Calculated properties

compound & system & theory & remark & In 3d5/2 relative binding energy (substrate line set to zero) [eV] & initial-state contribution to the In 3d5/2 core-level shift relative to the substrate peak [eV] & final-state component of the In 3d5/2 CLS (referenced to the substrate line) [eV] \\
\hline
bare amorphous InGaZnO4 & surface In atom (bonded to 4 O, and to Cl of the adsorbate; 1.1 Å below the adsorbate-free surface's top heavy atom) beside intact adsorbed ZnCl2, coverage 0.86 per nm² & r²SCAN ΔSCF on r²SCAN+rVV10 geometries & its lab check passed, but had no case like this; one small patch, and a learned potential made the glass & 0.15 & 0.05 & 0.10 \\